First-principles data

At the HSE06 level, tetragonal AgCuHgSnTe4 (#82) (under an applied pressure of 4 GPa) shows a volume per atom of 29.7 A^3/atom.
According to HSE12s, tetragonal Ti3WZn2 (#123) has a volume per atom of 15.8 A^3/atom.
At the HSE06 level, rhombohedral Rb3LuCl6 (#148) shows a volume per atom of 35.7 A^3/atom.
According to PET-OMAD-S (machine-learned potential), tetragonal AgCuZn2 (#123) has a volume per atom of 13.7 A^3/atom.
At the r²SCAN level, Cd2HgMnS4 (R3m) (remark: not the ground state) shows a volume per atom of 24.8 A^3/atom.
At the PBEsol level, trigonal NiPtSb2 (#164) shows a volume per atom of 18.7 A^3/atom.
According to r2SCAN+SOC, monoclinic Au2In2S3Se (#5) has a volume per atom of 25.4 A^3/atom.
According to rVV10, Ge3Te4 (R-3m) has a volume per atom of 29.2 A^3/atom.